DFT results

DFT-HSE06 run on Rb2Na3Br5 (space group C2/m) finished: calculated electronic band gap = 5.17 eV
DFT-PBEsol run on hexagonal aluminum diboride (space group P6/mmm), uniaxial strain ∥ [11̄00]: -1% finished: calculated electronic band gap = 0.00 eV